Task: estimate the r²SCAN on r²SCAN+rVV10 geometries result for a C atom (in C6H18N3O3Sn; bonded to 2 H, N and O) of the adsorbed product of the step O-Sn(NMe2)3* + O3 → O-Sn(NMe2)2(NMeCH2-OOOH)* (earlier: Sn(NMe2)4 binds at O-H and loses NMe2 as HNMe2) on (101) surface of α-cristobalite SiO₂ with a single-silanol density of 4.9 nm⁻² (coverage 0.61 per nm²) (remark: the product may have lower forms).
Answer: Bader charge on C in the ground state 0.86 e, Bader atomic charge q(C) in the core-hole final state, hole charge counted -0.25 e and ΔN_Bader of the adsorbate (core-hole state minus ground state, overestimates charge transfer) 0.09

Q: What does r²SCAN on r²SCAN+rVV10 geometries give for a C atom (in C6H16HfN2; bonded to 2 H, N and C; one of 2 alike) of the adsorbed product of the step O-H* + O-Hf(NEtMe)3* → (O)2Hf(NEtMe)2* + HNEtMe (earlier: Hf(NEtMe)4 binds at O-H and loses NEtMe as HNEtMe) on hydroxylated monoclinic HfO₂(001) surface (7.6 bridging OH/nm²) (coverage 0.95 per nm²) (remark: the product may have lower forms)?
A: The Bader charge on C in the ground state is 0.42 e, the Bader atomic charge q(C) in the core-hole final state, hole charge counted is -0.74 e and the ΔN_Bader of the adsorbate (core-hole state minus ground state, overestimates charge transfer) is 0.17.

Task: estimate the r²SCAN on r²SCAN+rVV10 geometries result for a C atom (bonded to 2 H, C and Ru) of intact adsorbed RuCpEt(CO)2 on Ru(0001) with one hcp-bound O atom per four top-layer Ru atoms (2×2 periodicity) (coverage 0.99 per nm²) (remark: at best metastable, as a reacted form is lower).
Answer: Bader charge on C in the ground state -0.16 e, Bader atomic charge q(C) in the core-hole final state, hole charge counted -1.08 e and ΔN_Bader of the adsorbate (core-hole state minus ground state, overestimates charge transfer) 0.75

Task: estimate the r²SCAN on r²SCAN+rVV10 geometries result for a C atom (in C13H17HfO; bonded to H, 2 C and Hf; C-C 1.45 to 1.46 Å, C-Hf 2.49 Å) of the adsorbed product of the step O-H* + Hf(MeCp)2Me(OMe) → O-Hf(MeCp)2(OMe)* + CH4 on hydroxylated α-Al₂O₃(0001) surface with 15.3 bridging OH groups per nm² (coverage 0.73 per nm²) (remark: the product may have lower forms).
Answer: Bader charge on C in the ground state -0.34 e, Bader atomic charge q(C) in the core-hole final state, hole charge counted -1.28 e and ΔN_Bader of the adsorbate (core-hole state minus ground state, overestimates charge transfer) 0.13